DFT results

Formula & Space group & System & Functional & Remark & Result \\
\hline
hydroxylated w-ZnO(10-10), 3.0 OH_t + 3.0 OH_b + 3.0 H₂O per nm² & - & N atom (in C8H24N4Ta; bonded to 2 C and Ta; one of 4 alike) of the adsorbed product of the step O-H* + Ta(NMe2)5 → O-Ta(NMe2)4* + HNMe2, surface coverage 0.75 nm⁻² & r²SCAN on r²SCAN+rVV10 geometries & the product may have lower forms & atoms-in-molecules (AIM) charge on N in the ground state -1.26 e; Bader charge on N in the core-hole state, including the charge of the hole -1.20 e; ΔN_Bader of the adsorbate (core-hole state minus ground state, overestimates charge transfer) 0.15; CLS_max − CLS_min for N 1s over like atoms (initial state) 0.32 eV \\
TaN (tantalum(III) nitride) & P-62m & vacancy-mediated palladium diffusion, substituting for Ta, as a complex with a vacant Ta site & r2SCAN & not checked against measurements; activation energies built on it missed their lab check & migration energy along [001] 3.75 eV; upper-bound activation energy for migration in three dimensions 5.27 eV; highest saddle-point energy for solute jumps, relative to the most stable solute–vacancy pair 3.75 eV \\
O monovacancy near the interface of Al₂O₃-capped, In-terminated InP(001) & - & 0.1 Å into the amorphous Al2O3 from interface 1, the upper cation-terminated (001) face of InP against Al2O3, at a site bonded to 1 Al + 2 In & r2SCAN & one site in one model; includes a wider rearrangement of the stack; not converged with the cell's size; a lower structure may be missing; the same calculation in HSE06 missed its lab check & (+2/0) charge transition level above the VBM of InP 0.11 eV \\
alpha-Al2O3 & R-3c & Sn on Al's site, net spin 0 μB at charge +1 and 1 μB at charge 0 & HISS & one charge is never the lowest (negative U); such values missed their lab check & Eem^vert (e⁻ capture, initial q = +1) 0.61 eV; vertical photoionisation energy for electron release from charge state 0 4.59 eV; Eem for hole capture at q = 0 (vertical, if radiative) 4.85 eV; vertical absorption energy for exciting a valence band electron to the defect at charge +1 8.83 eV \\